Simulation summary

When crystalline W3Tl on amorphous Al2O3 with 4.5 O/nm² between them is calculated with r2SCAN (remark: a learned potential made the glass; this method failed its lab check), the effective work function is 4.615 eV.